DFT results

| compound | space group | case | method | remark | binding energy E_b of the defect pair (negative for attraction) [eV] |
|---|---|---|---|---|---|
| Pb6SbSnS8 | #1 | distant dopant pair | TM | doubtful: it includes the strain energy of another functional's geometry | 0.038 |